First-principles data

Calculations on an O vacancy holding one H (charge 0; as H on metal; the missing O was bonded to 3 Ga; nearest metals Ga at 1.7 Å, Ga at 1.8 Å, Ga at 2.1 Å, Ga at 3.4 Å and Ga at 3.4 Å) in amorphous Ga2O3 with LAK on r2SCAN geometries (remark: not checked against measurements; a learned potential made the glass; this form is never the stable one in HSE06) yield a standard deviation of the whole ESR pattern from In, Ga and H hyperfine splittings of 107.9 mT, a standard deviation of the whole ESR pattern from In, Ga and H hyperfine splittings (without the nucleus that adds most) of 25.8 mT and a participation ratio of the spin (as a share of a cell of about 180 atoms) of 0.036.
With LAK on r2SCAN geometries, we obtain for an In atom (bonded to 5 O; 3.45 Å from the defect) at an O vacancy holding one H (charge +1; as H on metal; the missing O was bonded to 1 In, 1 Ga and 1 Zn; nearest metals Ga at 1.8 Å, In at 2.0 Å, Zn at 2.8 Å, In at 3.4 Å and Zn at 3.7 Å) in amorphous phase of In-Ga-Zn-O with 5:1:6 cation stoichiometry (remark: such values missed their lab check, which had only other elements; a learned potential made the glass) a quadrupole coupling C_Q of ¹¹⁵In of -207 MHz.
With DFT-HSE06, we obtain for near-interface oxygen vacancy in a-Al2O3/a-InGaZn4O7 (distance to interface 1 = 4.1 Å, in a-Al2O3, Al coordination number 3, E_F − E_VBM(a-InGaZn4O7) = 0, μ from the O2 molecule) (remark: one site in one model; the defect moves or rebonds away from this site; not converged with the cell's size; a lower structure may be missing; not checked against measurements) a formation energy (charge +2) of -1.89 eV.
Calculations on substitutional Cr (Mo site) at the 1/2⟨111⟩ dislocation of edge character in Mo [Im-3m] (dislocation with b = 1/2⟨111⟩ lying along ⟨112⟩ in the (110) slip plane, defect–image distance 7.7 Å along the line) with r2SCAN on PBEsol geometries (remark: this method missed its lab check in other metals) yield a binding energy to the dislocation (positive if they attract) of 0.72 eV.
With transition-state theory on PBE0-D3(BJ), we obtain for the gas-phase reaction Sn(NEtMe)2 → Sn(NHMe)(NEtMe) + C2H4 (remark: not checked against measurements) a log10 of the high-pressure rate constant in s⁻¹ (200 °C) of -15.3, a log10 of the high-pressure rate constant in s⁻¹ (300 °C) of -10.2 and a log10 of the high-pressure rate constant in s⁻¹ (400 °C) of -6.6.
Calculations on a slab model of the orthorhombic Pca21 HfO2 (101) surface (free-standing, 8 cation layers) (c-axis polarization, 36 Å² cell, 2 H2O added to each surface, 1 H⁺ relocated from the positively poled to the negatively poled surface) with r2SCAN+rVV10 (remark: not checked against measurements) yield a polar displacement in the film's middle as a share of the bulk's (along the bulk's direction) of 102 %, a polar displacement of the cations relative to the anions in the film's middle (in-plane magnitude) of 0.194 Å and a polar displacement of the cations relative to the anions in the film's middle (toward the positive face) of 0.221 Å.
Calculations on the reaction O-ZnEt* + H2O → O-Zn(OH)* + C2H6 (co-reactant's ligand exchange; following O-H* + ZnEt2 → O-ZnEt* + C2H6; the grafted Zn is bonded to two O of the surface) on OH-terminated amorphous InGaZnO4 (6.9 OH/nm²) (surface cell area 1.16 nm²) with transition-state theory on HSE06-D3(BJ)//r2SCAN+rVV10 (remark: r2SCAN+rVV10 missed its lab check on barriers; one patch of a glass that a learned potential made; the barrier may be largely the molecule's release from another site) yield a log10 of the rate constant of crossing the barrier in s⁻¹ (from the adsorbed state, 300 °C) of 0.0 and a log10 of the rate constant of crossing the barrier in s⁻¹ (from the adsorbed state, 400 °C) of 1.8.
Calculations on the [Hf(C3H6NO2)(OH)3(H2O)] species in an aqueous medium (distorted octahedral, singlet, ligand bound by 1 amine N and 1 carboxyl O; ligand, in any protonation state: β-alaninate) with ωB97M-V/SMD//B3LYP-D4 with no outer waters yield an intrinsic atomic orbital charge on Hf of 1.69 e, an intrinsic atomic orbital charge on the β-alaninate ligand of -0.44 e, a mean intrinsic atomic orbital charge per hydroxide ligand of -0.47 e, an intrinsic atomic orbital charge on the water ligand of 0.18 e and an intrinsic atomic orbital charge on the most positive H of 0.439 e.
Calculations on the gas-phase reaction Zr(NHEt)(NMe2)3 → Zr(NMe2)3 + NHEt with r2SCAN-D4//PBE0-D3(BJ) (remark: not checked against measurements) yield a bond dissociation enthalpy at 298 K of 363.2 kJ/mol.
With RPBE//rev-vdW-DF2, we obtain for CH2N adsorbed on the Co(0001) surface (remark: the same calculation in rev-vdW-DF2 missed its lab check) a formation energy (against CH4(g), NH3(g) and H2(g)) of 1.87 eV.
Calculations on interstitially incorporated C close to where the SiO2 film meets the 4H-SiC(1-100) substrate (0.9 Å into the 4H-SiC from interface 1, bonded to 3 C at charge +2, bonded to 3 C + 1 Si at charge -4) with DFT-HSE06 (remark: one site in one model; the defect moves or rebonds away from this site; this method missed its lab check) yield an isotropic C-13 hyperfine coupling of the atom with the most spin (charge state -1) of 64.5 MHz.
With ωB97M-V//ωB97X-D3(BJ), we obtain for the reaction WF4(NH2)(g) + e⁻ → WF4⁺(g) + NH2(g) + 2e⁻ (remark: not checked against measurements) a thermochemical threshold energy at 0 K of 12.62 eV.
With r2SCAN-D4//ωB97X-D3(BJ), we obtain for the gas-phase dissociative ionization e⁻ + SeEtF → SeF + C2H5⁺ + 2 e⁻ (remark: not checked against measurements) a thermochemical threshold energy at 0 K of 10.81 eV.
With optB88-vdW on rev-vdW-DF2 geometries, we obtain for an ordered monolayer of the carboxylic acid C9H18O2 (R-COOH → RCOO* + ½ H2, R = octyl) on clean Cu(100) single-crystal surface (remark: this kind of calculation missed its lab check) a packing density with the lowest energy per molecule (out of 3.94, 4.51 and 5.26) of 5.26 molecules/nm².
With ωB97X-D3(BJ), we obtain for the transition state of the gas-phase abstraction SiHCl3 + CF3 → SiCl3 + CHF3 (doublet path) a magnitude of the imaginary frequency of 1145 cm-1, a total Hirshfeld charge on the first reactant's atoms of 0.00 e and a net spin population on the first reactant's atoms of 0.37.
Calculations on adsorbed atomic I on Al-terminated RuAl(100) with rev-vdW-DF2 (remark: this method missed its lab check) yield an adsorption energy (negative if bound) of -3.11 eV and a formation energy (against HI(g) and H2(g)) of -1.99 eV.